The (100) surface of In4GaSb5 (Imm2) (9.1 Å film) was studied in GGA-PBEsol, where its γ_surf equals 0.45 J/m².
The (110) surface plane of zincblende cadmium selenide (film 4.3 angstroms in thickness) was studied in PBEsol+D3(BJ) (remark: doubtful: it includes the strain energy of another functional's geometry), where its γ_surf equals 0.49 J/m².
Within MACE-MPA-0 (machine-learned potential), the (010) surface plane of SnGeO₄ (P2₁/c, No. 14) (film 4.7 angstroms in thickness) is found to have a γ_surf of 0.91 J/m².
The (0001) surface of FeCo2 (P-3m1) (12.3 Å film) was studied in GGA-PBE, where its γ_surf equals 2.24 J/m².
Within SevenNet-l3i5 (machine-learned potential), the (010) surface plane of Cu₂InAlO₄ (C2/m, No. 12) (film 6.2 angstroms in thickness) is found to have a γ_surf of 0.69 J/m².
Within r²SCAN, the (001) surface plane of molybdenum (Mo) (film 6.3 angstroms in thickness) (remark: doubtful: it includes the strain energy of another functional's geometry) is found to have a γ_surf of 3.42 J/m². In the lab, Mo (bcc, Im-3m) shows a mean surface energy of 2.2 J/m².
Within GGA-PBEsol, the (010) surface of NaCd (Pmmn) (5.2 Å film) is found to have a γ_surf of 0.33 J/m².
The (11-20) surface of InAl2AsSb2 (P3m1) (4.4 Å film) was studied in r²SCAN (remark: doubtful: it includes the strain energy of another functional's geometry), where its γ_surf equals 0.44 J/m².
Within GGA-PBE, the (110) surface plane of ScAg₂Al (Fm-3m, No. 225) (film 4.6 angstroms in thickness) (remark: doubtful: it includes the strain energy of another functional's geometry) is found to have a γ_surf of 1.25 J/m².
The (110) surface plane of PdNiSi₂ (P4mm, No. 99) (film 6.8 angstroms in thickness) was studied in GGA-PBEsol, where its γ_surf equals 1.07 J/m².
The (110) surface plane of YSc₃InN₅ (I4mm, No. 107) (film 6.9 angstroms in thickness) was studied in GGA-PBE (remark: doubtful: it includes the strain energy of another functional's geometry), where its γ_surf equals 0.88 J/m².
The (0001) surface plane of C40 niobium disilicide (P6₂22, No. 180) (film 8.8 angstroms in thickness) was studied in PW91 (remark: doubtful: it includes the strain energy of another functional's geometry), where its γ_surf equals 2.15 J/m².